{"compound": "intermetallic VNi4Rh2", "space_group": "P1", "method": "r2SCAN meta-GGA", "d_NN(Ni–Ni) [Å]": 2.46, "d_NN(V–Rh) [Å]": 2.48, "d_NN(Ni–Rh) [Å]": 2.49}
{"compound": "Sc6C3P", "space_group": "P21/m", "method": "r2SCAN meta-GGA", "d_NN(Sc–C) [Å]": 2.22, "d_NN(Sc–P) [Å]": 2.66}